First-principles data

We ran r²SCAN on Cu at the Σ5 (210)[001] symmetric tilt grain boundary in fcc Ir (substitutional at Ir site, 1.21 solute atoms/nm²) and found that its nearest-neighbor Cu-Ir distance (shortest) is 2.61 Å, its q$_{Bader}$(Cu solute) is 0.38 e and its GB expansion along the plane normal, referenced to the clean GB is -0.02 Å.